Simulation summary

We ran r2SCAN on a neutral Sb antisite on the Mn site in Mn2Ni9Sb (space group #123) (pure-element reservoirs, 48-atom supercell) (remark: doubtful: it includes the strain energy of another functional's geometry) and found that its ΔEf is 0.7 eV. We ran HISS on the (110) IrCoGa2 surface (space group #123) (4.2 Å thick layer) and found that its magnetic moment per atom is 0.3 μB per atom.